Computed values

| formula | symmetry | system | theory | remark | E_f [eV] |
|---|---|---|---|---|---|
| TaW₃S₅Se₃ | Pm | neutral W vacancy defect (next to 2 S and 4 Se), vs. pure elements, 24 atoms/cell | PET-MAD-S 1.6 (machine-learned potential) | doubtful: it includes the strain energy of another functional's geometry | 4.27 |
| W₃SnS₄Se₄ | Pm | neutral Sn antisite on the W site (next to 1 S and 5 Se), vs. pure elements, 24 atoms/cell | OFR2 | doubtful: it includes the strain energy of another functional's geometry | 3.74 |
| ScTiIr | P31m | neutral Ir vacancy defect (9-fold site), vs. pure elements, 27 atoms/cell | HSE06 | doubtful: it includes the strain energy of another functional's geometry | 4.62 |
| La₂ZnPtO₆ | R3̄ | neutral O vacancy defect, vs. pure elements, 30 atoms/cell | HSE06 | doubtful: it includes the strain energy of another functional's geometry | 2.68 |
| CdHg2Zn2Te5 | Cm | neutral Hg vacancy (site 1 of 2), 30-atom cell, from the pure elements | mBEEF | doubtful: it includes the strain energy of another functional's geometry | 1.63 |
| Mg₄Pt₂PdAg | R3̄m | neutral Pd antisite on the Mg site (14-fold site), vs. pure elements, 32 atoms/cell | MACE-MPA-0 (machine-learned potential) | - | 0.95 |
| SnSi₃C₂Ge₂ | Pm | neutral Si vacancy defect (site 3 of 6), vs. pure elements, 32 atoms/cell | LDA | doubtful: it includes the strain energy of another functional's geometry | 1.13 |
| TiMoSi | Pnma | neutral Mo antisite on the Ti site, vs. pure elements, 24 atoms/cell | vdW-DF-C09 | doubtful: it includes the strain energy of another functional's geometry | 1.35 |
| Ba₂Pt₃ | C2/c | neutral Pt self-interstitial, supercell size: 30 atoms, chemical potential limit: Ba-rich | rev-vdW-DF2 | - | 2.90 |
| KBaVF₆ | P3m1 | neutral F vacancy defect (site 1 of 2), vs. pure elements, 27 atoms/cell | r2SCAN+D3(BJ) | doubtful: it includes the strain energy of another functional's geometry | 5.67 |
| Sc₂Ir₅B₄ | Fmmm | neutral Ir vacancy defect (site 2 of 3), vs. pure elements, 33 atoms/cell | r2SCAN+SOC | doubtful: it includes the strain energy of another functional's geometry | 2.45 |
| Ca₂PtPd₃Si₄ | P4̄m2 | neutral Pt antisite on the Pd site (5-fold site), vs. pure elements, 40 atoms/cell | r2SCAN | - | -0.77 |
| Pt11In5 | P2/m | neutral Pt vacancy (site 1 of 7), 32-atom cell, Pt-rich | r2SCAN | - | 1.27 |
| MgLa2Pt3Sn4 | P-4m2 | neutral Pt vacancy (4-fold site), 30-atom cell, from the pure elements | r2SCAN | - | 2.23 |
| KBrF₄ | I4/mcm | neutral F vacancy defect, vs. pure elements, 24 atoms/cell | LDA | doubtful: it includes the strain energy of another functional's geometry | 3.00 |
| La₁₀Sn₄O₃ | I4/mmm | neutral La vacancy defect (site 3 of 4), vs. pure elements, 34 atoms/cell | r2SCAN+SOC | doubtful: it includes the strain energy of another functional's geometry | 2.50 |
| Ge | P42/mnm | neutral Ge vacancy (site 1 of 2), 48-atom cell, from the pure elements | Tersoff (force field) | - | 3.74 |
| Sr₃Rh₈B₆ | Fmmm | neutral Rh vacancy defect (site 3 of 3), vs. pure elements, 34 atoms/cell | PET-OMat-S (machine-learned potential) | - | 2.73 |
| SrAuBi | P6₃/mmc | neutral Au vacancy defect, vs. pure elements, 24 atoms/cell | HSE06 | doubtful: it includes the strain energy of another functional's geometry | 0.49 |
| NbMoPt14 | P4/mmm | neutral Pt vacancy (site 5 of 5), 32-atom cell, from the pure elements | PET-MAD-S 1.6 (machine-learned potential) | - | 1.66 |
| Pd4CuIn | C2/m | neutral Pd vacancy (next to 3 Cu, 2 In and 7 Pd), 36-atom cell, from the pure elements | HSE06 | doubtful: it includes the strain energy of another functional's geometry | 1.28 |
| NiCu₅ | Amm2 | neutral Cu vacancy defect (site 1 of 5), supercell size: 36 atoms, chemical potential limit: Ni-rich | SevenNet-l3i5 (machine-learned potential) | - | 1.03 |
| Au₈Cu₃ | C2/m | neutral Cu vacancy defect (next to 12 Au), supercell size: 33 atoms, chemical potential limit: Cu-rich | SevenNet-0 (machine-learned potential) | - | 0.24 |
| Al₄PAs₃ | Pmn2₁ | neutral P antisite on the Al site (site 2 of 4), vs. pure elements, 32 atoms/cell | PET-OMat-S (machine-learned potential) | - | 2.53 |